First-principles data

formula  case  theory  remark  O 1s core ionization energy (relative to the vacuum level of the surface with no adsorbate, calibrated using one experimental peak) [eV]  ΔBE(O 1s) vs. the substrate peak [eV]
F-terminated monoclinic HfO2(001) (7.6 bridging F/nm²)  O atom (bonded to C; one of 4 alike) of intact adsorbed Mo(CO)6, coverage 0.95 per nm²  PBEsol ΔSCF on r²SCAN+rVV10 geometries  its lab check passed, but had no case like this; one of several forms of this termination; the surface is metastable, as it has a lower form  539.84  3.32